First-principles data

We ran r²SCAN on a Zn atom (bonded to 4 O; 3.85 Å from the defect) at an O vacancy holding one H (charge +1; as H on metal; the missing O was bonded to 3 In and 1 Zn; nearest metals Zn at 1.7 Å, In at 2.2 Å, In at 2.5 Å, In at 2.6 Å and In at 3.4 Å) in amorphous In-Ga-Zn-O (In:Ga:Zn = 3:1:2) (remark: such values missed their lab check; a learned potential made the glass; includes a lasting rearrangement of the glass) and found that its ⁶⁷Zn quadrupolar coupling constant C_Q is -33.3 MHz and its EFG asymmetry parameter η is 0.73.
When tetragonal (P42/nmc) HfO2:La with La at a cation-site fraction of 12.5% and compensating V_O at an O-site fraction of 3.12% (+2% biaxial strain relative to the polar phase's (111) plane, lowest-energy orientation for this phase, one Hf28La4O62 SQS cell) is calculated with r2SCAN+rVV10 (remark: not checked against measurements; the tetragonal cell is distorted, and is tetragonal only on average), the smallest pseudocubic lattice constant is 5.166 Å, the intermediate edge length of the pseudocubic cell is 5.167 Å and the pseudocubic long-axis length is 5.227 Å.
We ran r²SCAN on an In atom (bonded to 6 O; 3.81 Å from the defect) at interstitial H (charge -1; as a hydroxyl; nearest metals Zn at 2.3 Å, Ga at 2.5 Å, In at 2.5 Å, Zn at 2.7 Å and Ga at 2.8 Å) in amorphous In-Ga-Zn-O (In:Ga:Zn = 4:1:1) (remark: not checked against measurements; a learned potential made the glass; it may ionize in a larger cell; metals trap two of the electrons, and in HSE06 such forms are almost never as stable as charge +1; without the cell's charged background, about 0.2 eV higher per unit of positive charge; with the core hole its sign may differ) and found that its initial-state contribution to the In 1s binding energy shift from the average over In atoms in the defect-free film is 0.56 eV and its In 1s binding energy shift without final-state effects, relative to the same atom in the absence of the defect is -0.01 eV.
When a substitutional Mn impurity at the C site in 4H-silicon carbide (P63mc) (4H structure, Mn relaxed from the quasi-cubic C site to an interstitial-like position next to the vacancy, defect charge +2, 3 unpaired spins) is calculated with r²SCAN, the distance r(Mn–C) to the nearest C (counting atoms neighbouring Mn or its initial position) is 2.09 Å, the Mn–C bond-stretching force constant (closest C atom among the neighbours of Mn and of its original site) is 6.5 eV/Å², the Mn–C distance for the 2nd to 3rd nearest C atoms among the neighbors of Mn and of its initial site is 2.10 Å, the k_stretch(Mn–C) for the 2nd–3rd nearest C neighbouring Mn or its starting site is 6.1 eV/Å², the manganese–silicon separation (3 closest Si atoms neighbouring Mn or its initial position) is 2.20 Å and the Mn–Si bond-stretching force constant k (3 closest Si among the neighbours of Mn and of its original site) is 12.4 eV/Å².
We ran LDA on RP-phase Sr4Ti3O10 co-doped with 1 Al and 1 Nb at the Ti site per 2 f.u. (lowest arrangement found, stress-free, space group C2/m, the ideal Ruddlesden-Popper cell's axes a ≤ b) (remark: not checked against measurements; its symmetry isn't settled) and found that its lattice parameter a is 3.846 Å, its b is 3.846 Å, its cell length c is 27.805 Å, its Vf.u. is 205.68 Å³ and its average cation–anion–cation bond angle between linked octahedra is 177.2 degrees.
We ran harmonic transition-state theory on optB88-vdW//rev-vdW-DF2 on the surface step AlBr* + H* → Al* + HBr* on an Al3Sc(111) surface terminated by both Al and Sc (remark: the same calculation in rev-vdW-DF2 missed its lab check on barriers; only an estimate, as no saddle converged) and found that its log₁₀(k1/s⁻¹), forward step, per site with θ = 1 for each adsorbed reactant, T = 200 °C is -5.0, its log₁₀(k1/s⁻¹), forward step, per site with θ = 1 for each adsorbed reactant, T = 300 °C is -1.5 and its log₁₀(k1/s⁻¹), forward step, per site with θ = 1 for each adsorbed reactant, T = 400 °C is 0.9.
When a single F-for-O substitution in an amorphous oxide with cation composition In:Ga:Zn = 3:2:1 (at an O site with original bond lengths of 1.85 and 1.88 Å (Ga–O) and 2.20 Å (In–O)) is calculated with r²SCAN (remark: a learned potential made the glass; not checked against measurements; one site in one model; in a larger cell the conduction band may take its electrons), the transition level ε(+1/−1) measured down from the CBM is -1.31 eV.
We ran PBEsol ΔSCF on r2SCAN+rVV10 geometries on an F atom (bonded to Si of the surface; the lower in binding energy of 2 such) of reacted F2 (split into 2 × F (on Si)) on amorphous Si3N4 surface with 4.3 NH2 and 4.3 NH groups per nm² (coverage 0.86 × 10¹⁴ cm⁻²) (remark: its lab check passed, but had no case like this; one small patch, and a learned potential made the glass; the surface is metastable, as it has a lower form; other products may be lower) and found that its BE(F 1s) relative to E_vac of the surface prior to adsorption (single-line experimental calibration) is 689.57 eV.
We ran ωB97M-V/SMD//B3LYP-D4 on the fourth transition state in the aqueous cleavage of the Si-N bond of Si(NH2)F2-N(SiH3)2 (a cluster model of silicon nitride) by OH⁻ (3 further explicit waters, etchant at 1 mol/L, associative path; at this point: H transfer) and found that its WBI(Si–N_leaving) is 0.43, its IAO partial charge of the central Si is 1.85 e and its q_IAO(leaving N) is -1.19 e.
When the clean, flat (001) facet of MnP-structured RhSi with Si termination ((Rh) subsurface layer 0.93 Å below the top layer as cut, p(1×1) cell) is calculated with PBEsol + Boltzmann transport (remark: the same calculation in r2SCAN missed its lab check on pure metals), the 1 - p (0 for a specular surface) is 0.266, the dρ/d(1/t) per surface in the thick-film limit, averaged over transport directions is 35.98 μΩ cm nm, the surface-scattering contribution to the resistivity–thickness product per surface, thick-film limit, current along [010] is 4.48 μΩ cm nm, the surface-scattering contribution to the resistivity–thickness product per surface, thick-film limit, current along [100] is 67.50 μΩ cm nm, the pre-relaxation diffuseness 1 - p of electron scattering (0 if perfectly specular) is 0.366 and the excess resistivity × film thickness per surface, thick-film limit, assuming completely diffuse surface scattering is 135.01 μΩ cm nm.
We ran harmonic transition-state theory on optB88-vdW//rev-vdW-DF2 on the reaction Al(N(CH3)2)2* + Ta(CH3)3Cl2* → Al(N(CH3)2)2Cl* + Ta(CH3)3Cl* on Al-terminated Al3Ta(110) (remark: the same calculation in rev-vdW-DF2 missed its lab check on barriers; an adsorbed state has a lower form, perhaps behind a barrier; the program warned about an electronic state; a lower minimum lies just before the saddle) and found that its log₁₀(k1/s⁻¹), forward step, per site with θ = 1 for each adsorbed reactant, T = 200 °C is 13.0, its log₁₀(k1/s⁻¹), forward step, per site with θ = 1 for each adsorbed reactant, T = 300 °C is 13.1 and its log₁₀(k1/s⁻¹), forward step, per site with θ = 1 for each adsorbed reactant, T = 400 °C is 12.8.
We ran LAK on r2SCAN geometries on an O atom (neighbours Ga at 1.85 Å (which has 4 O), Zn at 1.99 Å (4 O), In at 2.10 Å (5 O); 2.66 Å from the defect) at an O vacancy (charge 0; the missing O was bonded to 1 In, 1 Ga and 2 Zn; nearest metals Ga at 1.5 Å, Zn at 1.5 Å, Zn at 2.3 Å, In at 2.7 Å and Ga at 3.4 Å) in amorphous In-Ga-Zn-O (In:Ga:Zn = 1:3:2) (remark: such values missed their lab check; a learned potential made the glass) and found that its C_Q(¹⁷O) is 5.21 MHz and its EFG asymmetry parameter η is 0.56.
When a top Hf atom (originally bonded to 6 F) carrying 2 acac (the surface has 2 F fewer) on HfF4 in amorphous form (surface unit cell of 1.39 nm²) is calculated with r2SCAN+rVV10 (remark: a state may be metastable; one site of one small amorphous model), the net Bader charge on the Hf atom is 2.84 e, the total net charge on the ligands (Bader) is -1.12 e, the outward atomic displacement of Hf is 0.37 Å, the shortest Hf-surface bond distance, d_min is 2.13 Å and the remaining back-bond count of the Hf atom to the surface is 3.
We ran HSE06 ΔSCF on r2SCAN+rVV10 geometries on an N atom (bonded to 2 H and C) of gaseous butylamine (BuNH2) (molecule in isolation) and found that its EB(N 1s) (E_vac = 0, calibrated to one experimental line) is 404.79 eV and its N 1s binding energy shift relative to N bonded to 3 H in gas-phase NH3 is -0.73 eV.
When a freestanding (001)-oriented film of TiO2 in the α-PbO2 structure (Pbcn, 7 cation layers thick) (4.5 x 5.5 x 4.9 Å reference cell for hkl, uncovered surfaces) is calculated with LDA on r2SCAN+rVV10 geometries (remark: not checked against measurements; these methods wrongly put other TiO2 phases below rutile), the E − E_bulk(rutile, P42/mnm) is 294.1 meV per cation and the parent-crystal energy referenced to the bulk P42/mnm rutile phase is -28.2 meV per cation.
We ran r²SCAN on N migration by the interstitial mechanism in Ru (P63/mmc) (at the highest saddle for diffusion along [001], N next to 3 Ru) and found that its partial charge on nitrogen from Bader analysis is -0.93 e and its N Bader volume is 7.3 Å³.
We ran ωB97M-V//ωB97X-D3(BJ) on gaseous InCl2(NH2) (name: amidodichloroindium) and found that its In-centred 5s character of the orbital holding the additional electron in the structurally relaxed anion is 37 %, its In-centred 5p character of the orbital holding the additional electron in the structurally relaxed anion is 25 %, its Cl-centred 3p character of the orbital holding the additional electron in the structurally relaxed anion is 19 %, its N-centred 2p character of the orbital holding the additional electron in the structurally relaxed anion is 7 %, its proportion of the added electron's orbital lying outside the occupied shells of the free atoms at the optimized anion geometry is 8 % and its RMS radius of the excess-electron orbital in the relaxed anion is 2.1 Å.
We ran LC-ωPBE-D3(BJ)/SMD//B3LYP-D4 on the rupture of the Si–F bond of the post-halogen-etch silicon model cluster Si(SiH3)3–F by H3PO4(aq) (associative pathway, 3 additional explicit waters, etchant concentration 1 mol/L) (remark: this method missed its lab check) and found that its Gibbs free energy barrier at 25 °C (largest rise from the reactants or any preceding minimum) is 57.4 kJ/mol and its common logarithm of the transition-state theory (TST) rate per bond per second in 1 molar etchant at 25 °C is 2.7.
When the reaction MoCl5 → MoCl5* (between the inhibitors) at a full inhibitor layer of butylphosphonic acid (bound by BuPO3H2 → PC4H10O3* + H*; 3.8 per nm²) on bare C54 TiSi2(001) surface (1.57 nm² surface unit cell) is calculated with rev-vdW-DF2//r2SCAN+rVV10 (remark: not checked against measurements; the adsorbed precursor is ionized, so this holds only at about one per cell; the slab has a lower form; the top may be a constrained point on the way into the layer), the ΔE‡ (from the adsorbed state) is 0.31 eV.
We ran LDA + Landauer transport on a symmetric Σ5 [001] tilt grain boundary on the (310) plane of CsCl-type RuAl containing Co in place of Ru (boundary loaded with 1.18 solute atoms per nm²) (remark: the same calculation in r2SCAN missed its lab check on pure metals' clean boundaries; what a magnetic solute adds depends strongly on the functional; may not be converged) and found that its increase in resistance-area product over the clean boundary is -0.19 fΩ m², its Sharvin-corrected specific resistance is 2.03 fΩ m², its R̄ is 72.7 % and its areal Landauer conductance is 0.3578 ×10¹⁵ S/m².
When V_Sc-V_Al divacancy in ScAl intermetallic (No. 221) is calculated with RPBE (remark: the same calculation in r2SCAN missed its lab check on diffusion in compounds), the effective E_f of the defect in stoichiometric material at 300 °C is 1.47 eV.
When a short-circuited capacitor of (100)-oriented tetragonal HfO2 (space group P42/nmc) with (110)-oriented molybdenum electrodes (8 cation planes thick, clamped to the polar phase's lattice, pseudocubic indices, fourfold axis in the plane along the polar phase's long axis, bcc Mo strained to fit the film, abrupt single-domain model) is calculated with RPBE on r2SCAN+rVV10 geometries (remark: the same calculation in HSE06 missed its lab check), the mean electron SBH of the two contacts is 1.36 eV and the (Φp,top + Φp,bottom)/2 is 3.30 eV.
When dissociative ionization of gas-phase NbBr5 by electron impact to give NbBr4⁺ + Br + 2e⁻ is calculated with PBE0-D3(BJ)//ωB97X-D3(BJ) (remark: not checked against measurements), the thermochemical onset at 0 K is 9.66 eV.
When V_Zr in hafnium zirconate (HfZrO4) (No. 7) (spin state with total moment 1 μB for defect charge -1 and 0 μB for defect charge -2) is calculated with HSE06 (remark: the carrier changes its orbital on the way; such barriers missed their lab check, and real ones can be far lower), the electron capture barrier Eb (classical, CCD, initial charge state q = -1) is 0.87 eV and the Marcus-theory energy barrier to electron capture, initial charge -1 is 0.81 eV.
We ran r2SCAN+rVV10 on an m-HfO2 (110) slab in vacuum (P21/c, 16 cation layers) (clean surface) (remark: this method missed its lab check) and found that its deviation of the cation interplanar spacing d_1,2 from its bulk value (planes indexed from the surface, averaged over the two film surfaces) is -16.3 %, its deviation of the cation interplanar spacing d_2,3 from its bulk value (planes indexed from the surface, averaged over the two film surfaces) is 7.0 %, its deviation of the cation interplanar spacing d_3,4 from its bulk value (planes indexed from the surface, averaged over the two film surfaces) is -4.3 %, its deviation of the cation interplanar spacing d_4,5 from its bulk value (planes indexed from the surface, averaged over the two film surfaces) is 1.4 %, its deviation of the cation interplanar spacing d_5,6 from its bulk value (planes indexed from the surface, averaged over the two film surfaces) is -0.9 % and its deviation of the cation interplanar spacing d_6,7 from its bulk value (planes indexed from the surface, averaged over the two film surfaces) is 0.3 %.
We ran r²SCAN on Sn_In-H complex near the a-HfO2/a-In3GaZn2O8 interface (1.5 Å from interface 1 on the amorphous In3GaZn2O8 side) (remark: one site in one model; not checked against measurements) and found that its H dissociation energy to interstitial H 6.3 Å into a-In3GaZn2O8, EF at the VBM of a-In3GaZn2O8 is 0.07 eV, its binding energy (positive if bound) relative to interstitial H 6.3 Å into the amorphous In3GaZn2O8, Fermi level at mid-gap of amorphous In3GaZn2O8 is 0.07 eV and its hydrogen binding energy with respect to interstitial H 6.3 Å into amorphous In3GaZn2O8 (positive = bound), Fermi level at the conduction-band minimum of amorphous In3GaZn2O8 is 0.07 eV.
When an In atom (bonded to 6 O; to 5 O without the defect; 2.70 Å from the defect) at interstitial H (charge -1; as H on metal; nearest metals Zn at 1.6 Å, Zn at 1.7 Å, In at 2.6 Å, In at 2.7 Å and In at 3.5 Å) in amorphous In-Ga-Zn-O (In:Ga:Zn = 3:1:1) is calculated with LAK on r2SCAN geometries (remark: such values missed their lab check, which had only other elements; a learned potential made the glass; usually not the lowest form at this charge; includes a lasting rearrangement of the glass), the ¹¹⁵In quadrupolar coupling constant C_Q is -263 MHz.
We ran r²SCAN on Ce_Si in zincblende GeSi (remark: the spin is unsure) and found that its number of unpaired electrons in the +1 charge state is 1, its number of unpaired electrons in the -1 charge state is 1, its Ce local moment for q = +1 (PAW sphere) is 0.93 μB and its Ce local moment for q = -1 (PAW sphere) is 0.95 μB.
When an unsupported (11-20) slab of corundum-type α-Ga2O3 (space group R-3c) containing 3 cation layers (5.0 x 5.0 x 13.4 Å reference cell for hkl, uncovered surfaces) is calculated with r2SCAN+rVV10 (remark: not checked against measurements; it may have no barrier to the lower form; only metastable), the ⟨M–O⟩ bond length of 2-coordinated surface O atoms is 1.81 Å, the average Bader charge of 2-fold coordinated surface O is -1.23 e, the ⟨M–O⟩ bond length of 3-coordinated surface O atoms is 1.94 Å, the average Bader charge of 3-fold coordinated surface O is -1.25 e, the ⟨M–O⟩ bond length of 4-coordinated surface O atoms is 2.07 Å and the average Bader charge of 4-fold coordinated surface O is -1.30 e.
We ran HSE06 ΔSCF on r2SCAN+rVV10 geometries on a C atom (bonded to 2 H, O and C) of intact adsorbed EtOH on amorphous Al2O3 with 7.2 F per nm² (coverage 0.90 per nm²) (remark: its lab check passed, but had no case like this; one small patch, and a learned potential made the glass; the surface is metastable, as it has a lower form) and found that its BE(C 1s) relative to E_vac of the surface prior to adsorption (single-line experimental calibration) is 293.63 eV.
When a free pair of neutral yttrium and iodine atoms (collision: head-on, energy: CM frame, electronic state: lowest found) is calculated with scalar-relativistic Hartree-Fock (remark: not checked against measurements), the minimum internuclear distance at a collision energy of 1 eV is 2.190 Å, the minimum internuclear distance at a collision energy of 3 eV is 2.094 Å, the minimum internuclear distance at a collision energy of 10 eV is 1.893 Å, the minimum internuclear distance at a collision energy of 30 eV is 1.625 Å, the minimum internuclear distance at a collision energy of 100 eV is 1.274 Å and the minimum internuclear distance at a collision energy of 300 eV is 0.971 Å.
When an In atom (bonded to 5 O; 3.74 Å from the defect) at interstitial H (charge -1; as a hydroxyl; nearest metals Zn at 2.7 Å, In at 2.8 Å, In at 2.8 Å, In at 2.8 Å and Zn at 2.9 Å) in amorphous In-Ga-Zn-O (In:Ga:Zn = 5:1:3) is calculated with LAK on r2SCAN geometries (remark: such values missed their lab check, which had only other elements; a learned potential made the glass; it may ionize in a larger cell; metals trap two of the electrons, and in HSE06 such forms are almost never as stable as charge +1; includes a lasting rearrangement of the glass), the ¹¹⁵In quadrupolar coupling constant C_Q is 297 MHz.